DFT results

the study of a defect (r2SCAN, against HSE06's band edges) run on 10H-carborundum [No. 156], substitutional In on the Si site finished: ΔH_f of the defect at E_F = E_VBM + E_g/2 in its most favorable growth limit = 3.25 eV
the study of a defect (r2SCAN+rVV10, against HSE06's band edges) run on tetragonal HgCdTe2 [No. 115], interstitial Zn finished: ΔH_f of the defect at E_F = E_VBM + E_g/2 in its most favorable growth limit = 1.00 eV, formation energy of the interstitial with the Fermi level at midgap, referenced to the pure element = 0.25 eV
the study of a defect (r2SCAN, against HSE06's band edges) run on monoclinic Te2O5 (tellurium pentoxide) [No. 4], substitutional F on the O site finished: ΔH_f of the defect at E_F = E_VBM + E_g/2 in its most favorable growth limit = 0.01 eV
the study of a defect (r2SCAN+rVV10, against HSE06's band edges, with one trapped carrier's self-interaction removed) run on orthorhombic Ge2SeS [No. 26], substitutional N on the S site finished: ΔH_f of the defect at E_F = E_VBM + E_g/2 in its most favorable growth limit = 1.84 eV
the study of a defect (r2SCAN+rVV10, against HSE06's band edges, with one trapped carrier's self-interaction removed) run on MgZnSe2 [P-4m2], Na on Mg's site finished: ΔH_f of the defect at E_F = E_VBM + E_g/2 in its most favorable growth limit = 0.54 eV
the study of a defect (r2SCAN, against HSE06's band edges) run on tetragonal Ag6SiO4(SO4) [No. 141], substitutional Sb on the Si site finished: ΔH_f of the defect at E_F = E_VBM + E_g/2 in its most favorable growth limit = 1.62 eV, mid-gap defect formation energy minimised over sites and allowed chemical potentials = 1.62 eV
the study of a defect (r2SCAN, against HSE06's band edges) run on orthorhombic Ag2GeS3 [No. 36], substitutional Ga on the Ge site finished: ΔH_f of the defect at E_F = E_VBM + E_g/2 in its most favorable growth limit = 0.33 eV